- trigonal Na2ThAs2 (space group No. 164), +2.4% biaxial (11-20) strain at constant perpendicular cell length: DFT (PBEsol) (remark: without LO-TO splitting) highest Γ-point phonon frequency 185 cm-1